Sc2CoCu (#225) / r2SCAN+rVV10 / largest atomic magnetic moment 1.32 μ_B / saturation magnetic polarisation Js 0.00 T / modulus of the electron spin polarization P(EF) 0.0 % / energy advantage of parallel spin alignment over the best alternative arrangement -8 meV per magnetic atom
ZrMoTe4 (#10) / r2SCAN+rVV10 / largest atomic magnetic moment 1.67 μ_B / saturation magnetic polarisation Js 0.00 T / modulus of the electron spin polarization P(EF) 0.0 % / energy advantage of parallel spin alignment over the best alternative arrangement -37 meV per magnetic atom
Ti3AsSe3 (#176) / r2SCAN / largest atomic magnetic moment 0.51 μ_B / saturation magnetic polarisation Js 0.07 T / modulus of the electron spin polarization P(EF) 22 % / energy advantage of parallel spin alignment over the best alternative arrangement 6 meV per magnetic atom
TiNb10Cu (P3m1) / r2SCAN (remark: the magnetic order is undecided) / largest atomic magnetic moment 0.21 μ_B / saturation magnetic polarisation Js 0.03 T / modulus of the electron spin polarization P(EF) 4 % / energy advantage of parallel spin alignment over the best alternative arrangement -1 meV per magnetic atom
BaMnZnP2 (#119) / r2SCANh / largest atomic magnetic moment 3.99 μ_B / saturation magnetic polarisation Js 0.00 T
Ni3MnO4 (Pm-3m) / r2SCAN+U / largest atomic magnetic moment 4.16 μ_B / saturation magnetic polarisation Js 0.00 T / energy advantage of parallel spin alignment over the best alternative arrangement -84 meV per magnetic atom
Ta2VO6 (#136) / r2SCAN / largest atomic magnetic moment 2.06 μ_B / saturation magnetic polarisation Js 0.00 T / energy advantage of parallel spin alignment over the best alternative arrangement -16 meV per magnetic atom
Rh3Sn (#139) / r2SCAN / largest atomic magnetic moment 0.45 μ_B / saturation magnetic polarisation Js 0.17 T / modulus of the electron spin polarization P(EF) 52 % / energy advantage of parallel spin alignment over the best alternative arrangement 7 meV per magnetic atom
Pb4MnSe5 (#166) / r2SCAN+rVV10 / largest atomic magnetic moment 4.49 μ_B / saturation magnetic polarisation Js 0.00 T / energy advantage of parallel spin alignment over the best alternative arrangement -3 meV per magnetic atom
AcPaPt2P2 (#164) / r2SCAN / largest atomic magnetic moment 0.37 μ_B / saturation magnetic polarisation Js 0.00 T / modulus of the electron spin polarization P(EF) 0.0 % / energy advantage of parallel spin alignment over the best alternative arrangement -6 meV per magnetic atom
LiMnSe2 (#187) / r2SCAN / largest atomic magnetic moment 4.07 μ_B / saturation magnetic polarisation Js 0.55 T / modulus of the electron spin polarization P(EF) 58 % / energy advantage of parallel spin alignment over the best alternative arrangement 37 meV per magnetic atom
YbPd2 (Fd-3m) / r2SCAN (remark: the magnetic order is undecided) / largest atomic magnetic moment 0.24 μ_B / saturation magnetic polarisation Js 0.00 T / modulus of the electron spin polarization P(EF) 0.0 % / energy advantage of parallel spin alignment over the best alternative arrangement -1 meV per magnetic atom
Y2MnH6 (Fm-3m) / r2SCAN / largest atomic magnetic moment 0.38 μ_B / saturation magnetic polarisation Js 0.09 T / modulus of the electron spin polarization P(EF) 54 % / energy advantage of parallel spin alignment over the best alternative arrangement 37.2 meV per magnetic atom
ReO2 (P42/mnm) / r2SCAN / largest atomic magnetic moment 0.52 μ_B / saturation magnetic polarisation Js 0.00 T / modulus of the electron spin polarization P(EF) 0.0 % / energy advantage of parallel spin alignment over the best alternative arrangement -25 meV per magnetic atom
YHfSi (P4/nmm) / r2SCAN (remark: the magnetic order is undecided) / largest atomic magnetic moment 0.15 μ_B / saturation magnetic polarisation Js 0.01 T / modulus of the electron spin polarization P(EF) 0.0 % / energy advantage of parallel spin alignment over the best alternative arrangement 1 meV per magnetic atom
L21 Ni2MnSi / r2SCAN / largest atomic magnetic moment 3.58 μ_B / saturation magnetic polarisation Js 1.10 T / modulus of the electron spin polarization P(EF) 23 % / energy advantage of parallel spin alignment over the best alternative arrangement 72 meV per magnetic atom